Within r²SCAN, LaPd2Ge2 [I4/mmm] is found to have an axial strain εa (%) at a volume strain of 1% of 0.37 and a percentage change in lattice constant c for a volume change of 1% of 0.26. Within r2SCAN+rVV10, orthorhombic TiS₃ (titanium trisulfide) [Cmcm] is found to have an axial strain εa (%) at a volume strain of 1% of 0.26, a Δb/b (%) per 1% ΔV/V of 0.63 and a percentage change in lattice constant c for a volume change of 1% of 0.12. Within r²SCAN, tetragonal Sr₂RhO₄ (distrontium rhodate) [I4/mmm] is found to have an axial strain εa (%) at a volume strain of 1% of 0.31 and a percentage change in lattice constant c for a volume change of 1% of 0.38. Within r2SCAN+rVV10, orthorhombic BiSbO₃ [Pnnm] is found to have an axial strain εa (%) at a volume strain of 1% of 0.55, a Δb/b (%) per 1% ΔV/V of 0.37 and a percentage change in lattice constant c for a volume change of 1% of 0.09. Within r²SCAN, tetragonal Zr₃Cu₄Si₆ [I4/mmm] is found to have an axial strain εa (%) at a volume strain of 1% of 0.30 and a percentage change in lattice constant c for a volume change of 1% of 0.40. Within r2SCAN+rVV10, KSn2I5 [I4/mcm] is found to have an axial strain εa (%) at a volume strain of 1% of 0.30 and a percentage change in lattice constant c for a volume change of 1% of 0.40. Within r2SCAN+rVV10, tetragonal In₂GaAs₃ [I4̄m2] is found to have an axial strain εa (%) at a volume strain of 1% of 0.35 and a percentage change in lattice constant c for a volume change of 1% of 0.31. α-ThC2 [C2/c] was studied in r²SCAN, where its axial strain εa (%) at a volume strain of 1% equals 0.32, its Δb/b (%) per 1% ΔV/V equals 0.30 and its percentage change in lattice constant c for a volume change of 1% equals 0.33.